Formula, Space group, Case, Method, Result
Hf2VCN2, "P3m1, No. 156", -, PBEsol, in-plane ρλ product 9.704 10⁻¹⁶ Ω m²; c-axis resistivity scaling figure of merit (ρ_0λ) 19.06 10⁻¹⁶ Ω m²; ν_VRH 0.228; isotropic aggregate V_P 6.602 km/s; isotropic aggregate V_S 3.920 km/s; θ_D from elastic constants 587.0 K
Pd, -, "+2.4% uniaxial deformation along [001], cell otherwise fixed", r2SCAN, in-plane ρλ product 4.499 10⁻¹⁶ Ω m²; c-axis resistivity scaling figure of merit (ρ_0λ) 4.390 10⁻¹⁶ Ω m²; strain energy 5.471 meV atom⁻¹; axial stress under uniaxial loading (tensile positive) 4.758 GPa
SrGa2, "P6/mmm, No. 191", -, r2SCAN, in-plane ρλ product 17.25 10⁻¹⁶ Ω m²; c-axis resistivity scaling figure of merit (ρ_0λ) 38.91 10⁻¹⁶ Ω m²
hcp Sr, -, -, r2SCAN, in-plane ρλ product 35.98 10⁻¹⁶ Ω m²; c-axis resistivity scaling figure of merit (ρ_0λ) 19.82 10⁻¹⁶ Ω m²
Hf2Pd, "I4/mmm, No. 139", "+1% equibiaxial strain in (001), other strain components zero", PBEsol, "in-plane ρλ product 12.19 10⁻¹⁶ Ω m²; c-axis resistivity scaling figure of merit (ρ_0λ) 12.60 10⁻¹⁶ Ω m²; strain energy 3.833 meV atom⁻¹; average in-plane normal stress (+ tensile, − compressive) 3.256 GPa"
fluorite-type CoSi2, Fm-3m, -1% uniaxial strain along [001], r2SCAN, in-plane ρλ product 9.233 10⁻¹⁶ Ω m²; c-axis resistivity scaling figure of merit (ρ_0λ) 9.478 10⁻¹⁶ Ω m²; strain energy 0.573 meV atom⁻¹; axial stress under uniaxial loading (tensile positive) -1.464 GPa
D022 InPd3, -, -, PBEsol, in-plane ρλ product 12.72 10⁻¹⁶ Ω m²; c-axis resistivity scaling figure of merit (ρ_0λ) 9.059 10⁻¹⁶ Ω m²
AlB2-type YB2, -, at 12 gigapascals, PBEsol, in-plane ρλ product 9.525 10⁻¹⁶ Ω m²; c-axis resistivity scaling figure of merit (ρ_0λ) 13.93 10⁻¹⁶ Ω m²
ZrTiN2, P-6m2, -, PBEsol, in-plane ρλ product 22.75 10⁻¹⁶ Ω m²; c-axis resistivity scaling figure of merit (ρ_0λ) 8.023 10⁻¹⁶ Ω m²
W2TaC3, P-6m2, -, r2SCAN, in-plane ρλ product 10.62 10⁻¹⁶ Ω m²; c-axis resistivity scaling figure of merit (ρ_0λ) 44.59 10⁻¹⁶ Ω m²; ν_VRH 0.232; isotropic aggregate V_P 6.742 km/s; isotropic aggregate V_S 3.984 km/s; θ_D from elastic constants 595.6 K
alpha-MoB2, "P6/mmm, No. 191", at 4 gigapascals, PBEsol, in-plane ρλ product 5.500 10⁻¹⁶ Ω m²; c-axis resistivity scaling figure of merit (ρ_0λ) 4.476 10⁻¹⁶ Ω m²
gamma-TiCu, P4/nmm, at 6 GPa, PBEsol, in-plane ρλ product 9.153 10⁻¹⁶ Ω m²; c-axis resistivity scaling figure of merit (ρ_0λ) 13.36 10⁻¹⁶ Ω m²